Relaxed structures from a DFT study of Ta on Si's site at the perfect screw dislocation in Si (Fd-3m)

They can include metastable forms and reference structures, such as a clean host or a free molecule. Learned potentials proposed many of the starting structures, and made any amorphous part.

The defect in the dipole's cell (Si575Ta, charge -1), relaxed in r2SCAN:
576
Lattice="20.3435 -18.8596 1.9249 19.8426 18.8596 -1.9245 0 0 15.3992" pbc="T T T"
Si 28.89 9.808 -0.949
Si 13.283 8.965 -0.689
Si 26.656 9.071 -0.721
Si 13.28 6.61 -0.621
Si 15.501 9.777 -0.552
Si 24.41 13.01 -0.572
Si 17.766 5.876 -0.454
Si 24.438 5.927 -0.513
Si 19.971 9.041 -0.488
Si 22.193 9.846 -0.526
Si 15.497 12.136 -0.528
Si 22.187 12.204 -0.484
Si 17.716 12.938 -0.45
Si 19.983 6.685 -0.439
Si 22.256 2.766 -0.284
Si 17.799 3.523 -0.309
Si 17.693 15.294 -0.33
Si 19.905 16.107 -0.302
Si 19.841 18.459 -0.064
Si 15.741 0.364 -0.02
Si 22.304 0.415 -0.041
Si 39.045 0.387 -0.009
Si 13.575 -0.454 0.054
Si 26.689 -0.385 0.074
Si 5.594 0.44 0.077
Si 31.987 2.832 0.085
Si 34.35 3.478 0.265
Si 24.651 -3.51 0.413
Si 13.508 -2.813 0.362
Si 28.832 0.431 0.433
Si 5.484 2.785 0.353
Si 11.322 -3.702 0.645
Si 26.872 -2.711 0.567
Si 7.717 3.507 0.608
Si 11.307 -6.021 0.719
Si 7.711 5.882 0.704
Si 29.142 -6.669 0.846
Si 29.144 -9.033 0.922
Si 29.973 6.75 0.938
Si 9.056 -6.69 1.041
Si 9.925 9.016 0.974
Si 29.999 9.086 0.962
Si 9.926 6.651 1.053
Si 31.356 -5.894 1.182
Si 27.745 5.986 1.196
Si 12.161 9.763 1.191
Si 25.541 9.849 1.249
Si 31.339 -3.517 1.267
Si 27.651 3.659 1.304
Si 25.543 12.214 1.303
Si 6.763 -2.665 1.377
Si 12.209 2.677 1.354
Si 14.412 5.843 1.351
Si 16.634 6.645 1.445
Si 23.321 6.706 1.423
Si 16.625 9.002 1.388
Si 23.314 9.064 1.383
Si 18.845 9.808 1.435
Si 14.369 12.935 1.374
Si 4.543 -3.486 1.497
Si 33.555 -2.75 1.483
Si 14.431 3.485 1.5
Si 21.103 5.904 1.495
Si 18.835 12.164 1.469
Si 21.053 12.969 1.463
Si 10.289 -0.55 1.605
Si 18.925 2.737 1.65
Si 25.498 2.782 1.599
Si 21.138 3.548 1.632
Si 21.025 15.324 1.594
Si 33.421 -0.385 1.724
Si 23.337 -0.389 1.946
Si 2.19 0.416 1.895
Si 12.409 0.353 1.888
Si 18.997 0.386 1.918
Si 25.5 0.424 1.892
Si 35.663 0.377 1.868
Si 16.789 -0.43 1.963
Si 6.677 -0.339 2.024
Si 19.142 -16.12 2.159
Si 21.357 -15.308 2.19
Si 21.281 -3.544 2.22
Si 16.837 -2.783 2.192
Si 35.546 2.725 2.155
Si 21.344 -12.953 2.324
Si 19.089 -6.703 2.34
Si 14.624 -3.587 2.293
Si 23.491 -2.731 2.273
Si 4.355 3.573 2.279
Si 14.652 -13.031 2.449
Si 16.876 -12.223 2.357
Si 23.563 -12.151 2.404
Si 16.873 -9.864 2.417
Si 23.564 -9.793 2.441
Si 19.094 -9.06 2.378
Si 14.634 -5.942 2.421
Si 21.307 -5.898 2.355
Si 31.118 3.487 2.402
Si 25.79 -6.632 2.522
Si 10.156 -2.775 2.512
Si 12.409 -9.086 2.624
Si 25.784 -8.987 2.581
Si 12.418 -6.738 2.632
Si 28.037 -3.502 2.601
Si 28.026 -5.868 2.715
Si 8.816 2.867 2.655
Si 31.137 5.837 2.716
Si 28.782 0.522 2.902
Si 8.712 0.561 2.93
Si 28.872 9.858 2.934
Si 7.934 -5.87 3.038
Si 11.061 5.848 3.046
Si 32.504 -6.745 3.102
Si 28.9 2.85 3.093
Si 7.947 -3.5 3.152
Si 30.243 -2.769 3.225
Si 11.066 3.482 3.187
Si 13.286 6.633 3.234
Si 26.647 6.712 3.175
Si 13.278 8.995 3.164
Si 26.651 9.073 3.157
Si 15.503 9.785 3.292
Si 22.19 9.838 3.322
Si 15.493 12.143 3.309
Si 24.407 12.999 3.267
Si 34.69 -3.56 3.403
Si 17.758 5.87 3.396
Si 24.426 5.932 3.354
Si 19.977 6.677 3.41
Si 19.968 9.034 3.36
Si 22.184 12.196 3.363
Si 17.712 12.946 3.397
Si 36.909 -2.772 3.526
Si 3.393 -2.719 3.477
Si 15.573 2.698 3.483
Si 17.79 3.513 3.539
Si 24.418 3.579 3.514
Si 17.684 15.304 3.515
Si 19.898 16.111 3.548
Si 22.222 2.765 3.598
Si 36.855 -0.416 3.741
Si 3.239 -0.378 3.809
Si 26.75 -0.353 3.775
Si 15.613 0.356 3.838
Si 32.478 0.37 3.81
Si 39.066 0.389 3.808
Si 19.825 18.462 3.804
Si 13.387 -0.459 3.936
Si 20.103 -0.405 3.875
Si 5.405 0.435 3.893
Si 22.29 0.414 3.857
Si 22.487 -16.094 4.087
Si 17.957 -15.345 4.084
Si 17.954 -3.572 4.133
Si 20.165 -2.757 4.116
Si 13.494 -2.803 4.212
Si 30.382 -0.564 4.181
Si 5.472 2.794 4.202
Si 34.486 3.487 4.191
Si 17.996 -12.991 4.259
Si 24.686 -12.934 4.331
Si 20.219 -12.185 4.257
Si 20.217 -9.827 4.304
Si 15.755 -6.729 4.332
Si 22.437 -6.664 4.305
Si 17.973 -5.927 4.259
Si 24.637 -3.497 4.26
Si 32.257 2.699 4.274
Si 13.523 -12.246 4.418
Si 15.752 -9.087 4.358
Si 22.44 -9.023 4.351
Si 24.659 -5.858 4.405
Si 26.855 -2.68 4.385
Si 26.91 -12.154 4.507
Si 13.533 -9.893 4.498
Si 26.911 -9.799 4.522
Si 11.261 -3.524 4.461
Si 7.657 3.682 4.493
Si 11.265 -5.898 4.559
Si 7.67 6.001 4.569
Si 29.147 -6.691 4.7
Si 30.006 6.652 4.707
Si 29.14 -9.049 4.771
Si 9.93 9.02 4.826
Si 30.015 9.016 4.777
Si 9.043 -6.646 4.92
Si 9.923 6.663 4.898
Si 31.399 -6.026 5.017
Si 27.794 5.881 5.049
Si 31.407 -3.706 5.085
Si 27.802 3.505 5.143
Si 12.16 9.769 5.068
Si 25.525 9.873 5.101
Si 6.772 -2.699 5.199
Si 12.222 2.648 5.234
Si 14.412 5.831 5.2
Si 16.624 9.004 5.236
Si 23.307 9.069 5.239
Si 25.527 12.228 5.16
Si 14.383 12.906 5.235
Si 4.549 -3.503 5.335
Si 33.591 -2.807 5.349
Si 21.094 5.908 5.35
Si 16.634 6.643 5.297
Si 23.31 6.712 5.281
Si 18.847 9.808 5.284
Si 18.838 12.167 5.314
Si 21.059 12.974 5.31
Si 25.575 2.783 5.419
Si 14.444 3.469 5.357
Si 21.033 15.332 5.438
Si 8.692 0.529 5.452
Si 18.906 2.737 5.508
Si 21.113 3.553 5.499
Si 33.659 -0.446 5.635
Si 6.571 -0.373 5.728
Si 18.972 0.384 5.748
Si 25.671 0.438 5.705
Si 35.825 0.361 5.735
Si 16.783 -0.435 5.769
Si 23.452 -0.377 5.79
Si 2.19 0.415 5.79
Si 12.309 0.324 5.883
Si 19.122 -16.12 5.974
Si 21.347 -15.316 6.02
Si 16.828 -2.786 6.034
Si 35.66 2.702 6.045
Si 14.618 -3.596 6.138
Si 21.29 -3.533 6.074
Si 23.506 -2.72 6.13
Si 4.348 3.571 6.128
Si 21.348 -12.961 6.169
Si 16.874 -12.214 6.21
Si 19.096 -9.053 6.23
Si 19.093 -6.697 6.194
Si 21.312 -5.89 6.207
Si 14.652 -13.018 6.303
Si 23.569 -12.159 6.253
Si 16.875 -9.858 6.269
Si 23.564 -9.803 6.289
Si 14.632 -5.951 6.261
Si 12.403 -9.091 6.442
Si 25.791 -9.021 6.425
Si 12.408 -6.733 6.433
Si 25.786 -6.66 6.365
Si 28.007 -3.511 6.42
Si 8.823 2.752 6.36
Si 31.117 3.473 6.368
Si 10.165 -2.882 6.508
Si 28.011 -5.876 6.555
Si 31.138 5.84 6.561
Si 30.375 -0.589 6.68
Si 10.271 -0.576 6.783
Si 28.894 9.81 6.76
Si 7.913 -5.853 6.91
Si 30.258 -2.898 6.934
Si 11.043 5.843 6.889
Si 32.504 -6.738 7
Si 7.915 -3.49 7.04
Si 11.032 3.476 7.008
Si 26.653 6.723 6.975
Si 13.284 8.962 7.012
Si 26.657 9.073 6.978
Si 28.926 2.763 7.088
Si 13.281 6.607 7.079
Si 15.503 9.773 7.147
Si 24.407 13.015 7.127
Si 24.44 5.927 7.193
Si 19.971 9.042 7.215
Si 22.192 9.847 7.178
Si 15.501 12.131 7.171
Si 22.184 12.206 7.218
Si 17.719 12.934 7.249
Si 34.712 -3.604 7.265
Si 3.409 -2.718 7.317
Si 15.591 2.707 7.349
Si 24.469 3.573 7.345
Si 17.766 5.878 7.251
Si 19.984 6.685 7.268
Si 36.918 -2.786 7.391
Si 22.254 2.768 7.434
Si 17.803 3.524 7.406
Si 17.697 15.289 7.371
Si 19.908 16.105 7.398
Si 32.419 0.304 7.527
Si 36.874 -0.435 7.649
Si 19.846 18.457 7.638
Si 3.366 -0.374 7.667
Si 20.084 -0.402 7.705
Si 26.674 -0.372 7.738
Si 15.742 0.364 7.684
Si 22.288 0.414 7.664
Si 39.062 0.384 7.685
Si 13.576 -0.453 7.757
Si 5.593 0.438 7.775
Si 22.475 -16.091 7.935
Si 18.028 -15.34 7.948
Si 17.947 -3.565 7.98
Si 20.158 -2.754 7.962
Si 28.795 0.539 7.999
Si 5.48 2.783 8.049
Si 34.535 3.468 8.039
Si 18.01 -12.986 8.105
Si 20.228 -12.181 8.101
Si 17.967 -5.922 8.109
Si 24.648 -3.507 8.109
Si 13.508 -2.813 8.064
Si 32.326 2.632 8.125
Si 24.687 -12.934 8.19
Si 20.223 -9.826 8.151
Si 15.752 -9.084 8.21
Si 22.443 -9.022 8.198
Si 15.748 -6.726 8.183
Si 22.439 -6.665 8.153
Si 24.662 -5.866 8.249
Si 13.523 -12.233 8.273
Si 13.524 -9.869 8.343
Si 11.322 -3.702 8.346
Si 26.869 -2.701 8.254
Si 7.714 3.506 8.304
Si 26.903 -12.134 8.404
Si 26.907 -9.784 8.399
Si 11.308 -6.022 8.42
Si 7.71 5.88 8.403
Si 29.144 -6.68 8.545
Si 29.144 -9.042 8.621
Si 30.028 6.658 8.567
Si 30.033 9.019 8.634
Si 9.925 9.012 8.675
Si 9.057 -6.689 8.752
Si 9.925 6.649 8.753
Si 31.363 -5.92 8.879
Si 27.773 6.011 8.887
Si 12.161 9.756 8.893
Si 25.545 9.861 8.944
Si 31.356 -3.552 8.967
Si 27.788 3.695 8.979
Si 25.542 12.222 9.002
Si 6.761 -2.665 9.083
Si 12.206 2.676 9.055
Si 14.411 5.844 9.053
Si 16.632 6.647 9.148
Si 23.333 6.708 9.13
Si 16.623 9.004 9.092
Si 23.321 9.067 9.086
Si 18.844 9.809 9.137
Si 14.378 12.91 9.086
Si 4.538 -3.482 9.196
Si 33.593 -2.838 9.19
Si 14.427 3.486 9.203
Si 21.114 5.905 9.201
Si 18.834 12.164 9.172
Si 21.052 12.971 9.165
Si 10.288 -0.549 9.305
Si 25.603 2.8 9.278
Si 21.022 15.325 9.298
Si 33.505 -0.507 9.449
Si 18.944 2.739 9.365
Si 21.167 3.549 9.357
Si 23.35 -0.377 9.641
Si 35.712 0.349 9.578
Si 2.194 0.415 9.596
Si 12.408 0.353 9.589
Si 19 0.388 9.627
Si 25.518 0.439 9.577
Si 16.792 -0.429 9.668
Si 6.674 -0.34 9.726
Si 19.158 -16.122 9.842
Si 21.367 -15.307 9.88
Si 21.286 -3.538 9.919
Si 16.839 -2.783 9.894
Si 35.679 2.698 9.905
Si 21.345 -12.952 10.021
Si 19.092 -6.7 10.04
Si 14.626 -3.589 9.994
Si 23.497 -2.722 9.97
Si 4.356 3.573 9.976
Si 14.664 -13.029 10.143
Si 16.885 -12.221 10.057
Si 23.564 -12.15 10.103
Si 16.879 -9.863 10.115
Si 23.565 -9.793 10.139
Si 19.099 -9.057 10.077
Si 14.636 -5.944 10.12
Si 21.311 -5.893 10.054
Si 25.791 -6.633 10.219
Si 10.155 -2.774 10.212
Si 31.248 3.447 10.216
Si 12.42 -9.092 10.319
Si 25.785 -8.987 10.28
Si 12.42 -6.743 10.33
Si 28.042 -3.503 10.289
Si 28.026 -5.869 10.408
Si 8.811 2.867 10.354
Si 31.191 5.813 10.403
Si 28.818 0.561 10.523
Si 8.709 0.561 10.631
Si 28.91 9.805 10.622
Si 7.939 -5.876 10.746
Si 11.059 5.848 10.747
Si 32.508 -6.755 10.807
Si 28.995 2.865 10.802
Si 26.665 9.094 10.85
Si 7.948 -3.503 10.858
Si 30.254 -2.784 10.903
Si 11.06 3.481 10.886
Si 13.284 6.633 10.936
Si 26.666 6.748 10.857
Si 13.276 8.995 10.869
Si 15.502 9.782 11
Si 22.191 9.841 11.021
Si 15.493 12.139 11.026
Si 24.407 12.999 10.967
Si 34.707 -3.594 11.129
Si 17.76 5.871 11.096
Si 24.457 5.936 11.055
Si 19.98 6.679 11.11
Si 19.97 9.035 11.06
Si 22.184 12.198 11.064
Si 17.712 12.943 11.103
Si 36.919 -2.787 11.235
Si 3.39 -2.718 11.179
Si 15.571 2.698 11.183
Si 17.789 3.514 11.239
Si 24.545 3.586 11.232
Si 17.685 15.299 11.228
Si 22.309 2.776 11.31
Si 19.898 16.109 11.255
Si 26.786 -0.336 11.443
Si 3.237 -0.377 11.513
Si 36.872 -0.434 11.463
Si 32.521 0.278 11.458
Si 15.611 0.356 11.539
Si 39.078 0.383 11.518
Si 19.825 18.459 11.517
Si 13.386 -0.46 11.636
Si 20.125 -0.395 11.578
Si 5.404 0.436 11.596
Si 22.321 0.423 11.563
Si 22.489 -16.094 11.785
Si 18.044 -15.347 11.802
Si 17.962 -3.566 11.833
Si 20.175 -2.749 11.817
Si 30.386 -0.571 11.816
Si 13.494 -2.804 11.911
Si 5.468 2.795 11.904
Si 34.556 3.471 11.881
Si 18.008 -12.991 11.962
Si 24.686 -12.933 12.031
Si 20.227 -12.181 11.958
Si 20.224 -9.823 12.004
Si 15.761 -6.726 12.032
Si 22.443 -6.657 12.003
Si 17.979 -5.922 11.959
Si 24.648 -3.485 11.954
Si 32.397 2.553 12.028
Si 13.559 -12.243 12.12
Si 15.765 -9.083 12.058
Si 22.445 -9.017 12.05
Si 24.666 -5.849 12.102
Si 26.87 -2.667 12.073
Si 26.909 -12.153 12.206
Si 13.549 -9.89 12.194
Si 26.91 -9.798 12.221
Si 11.261 -3.526 12.159
Si 7.655 3.683 12.194
Si 11.268 -5.9 12.254
Si 7.669 6.002 12.269
Si 29.145 -6.687 12.399
Si 30.063 6.589 12.438
Si 29.139 -9.046 12.469
Si 9.928 9.025 12.526
Si 30.049 8.982 12.488
Si 9.06 -6.681 12.614
Si 9.922 6.666 12.598
Si 31.398 -6.024 12.715
Si 27.807 5.93 12.738
Si 31.405 -3.705 12.783
Si 12.157 9.778 12.77
Si 25.531 9.873 12.798
Si 6.772 -2.697 12.899
Si 12.217 2.648 12.931
Si 27.96 3.577 12.879
Si 14.411 5.831 12.899
Si 16.625 9.002 12.94
Si 23.311 9.07 12.933
Si 25.53 12.226 12.858
Si 14.375 12.921 12.944
Si 4.549 -3.503 13.035
Si 21.102 5.909 13.045
Si 16.633 6.642 12.997
Si 23.319 6.714 12.973
Si 18.847 9.808 12.984
Si 18.839 12.166 13.017
Si 21.06 12.973 13.011
Si 33.588 -2.808 13.057
Si 14.438 3.469 13.053
Si 21.035 15.33 13.142
Si 8.691 0.53 13.152
Si 18.919 2.737 13.196
Si 25.717 2.781 13.17
Si 21.132 3.554 13.182
Si 6.571 -0.372 13.429
Si 33.64 -0.446 13.354
Si 18.979 0.386 13.445
Si 25.749 0.436 13.419
Si 35.809 0.366 13.435
Si 16.788 -0.433 13.466
Si 23.501 -0.36 13.491
Si 2.19 0.414 13.497
Ta 30.564 3.732 13.475
Si 12.305 0.323 13.582
Si 19.159 -16.126 13.702
Si 21.371 -15.317 13.733
Si 16.831 -2.784 13.732
Si 14.619 -3.595 13.836
Si 21.305 -3.523 13.774
Si 23.525 -2.708 13.829
Si 35.659 2.71 13.769
Si 4.352 3.572 13.835
Si 21.352 -12.961 13.872
Si 16.881 -12.217 13.915
Si 19.103 -9.05 13.929
Si 19.099 -6.692 13.893
Si 21.32 -5.882 13.906
Si 14.661 -13.029 14.01
Si 23.571 -12.157 13.953
Si 16.882 -9.857 13.969
Si 23.565 -9.801 13.989
Si 14.634 -5.95 13.96
Si 12.42 -9.088 14.136
Si 25.792 -9.018 14.124
Si 12.408 -6.731 14.131
Si 25.787 -6.656 14.064
Si 28.006 -3.501 14.117
Si 8.822 2.753 14.061
Si 10.166 -2.883 14.205
Si 28.009 -5.866 14.252
Si 30.347 -0.57 14.33
Si 10.269 -0.578 14.482
Si 31.178 5.958 14.453
Si 7.918 -5.863 14.595
Si 30.252 -2.874 14.619
Si 11.043 5.844 14.588
Si 32.498 -6.726 14.704
Si 7.917 -3.498 14.732
Si 11.031 3.477 14.707
Si 26.652 6.722 14.679
Si 34.696 -3.583 14.983
Si 3.411 -2.72 15.02
Si 28.98 2.648 15.04
Si 15.588 2.705 15.04
Si 24.473 3.573 15.03
Si 36.908 -2.778 15.095
Si 32.335 0.434 15.158
Si 3.368 -0.376 15.371
Si 20.095 -0.4 15.399
Si 36.851 -0.427 15.353
Si 22.481 -16.092 15.65
Si 18.031 -15.343 15.66
Si 17.952 -3.56 15.678
Si 20.165 -2.751 15.66
Si 18.012 -12.99 15.811
Si 20.228 -12.182 15.803
Si 17.973 -5.915 15.807
Si 24.688 -12.932 15.891
Si 20.223 -9.826 15.853
Si 15.765 -9.069 15.908
Si 22.443 -9.022 15.898
Si 15.754 -6.715 15.883
Si 22.439 -6.666 15.854
Si 13.554 -12.193 15.979
Si 13.537 -9.838 16.043
Si 24.661 -5.868 15.95
Si 26.904 -12.131 16.105
Si 26.908 -9.78 16.099
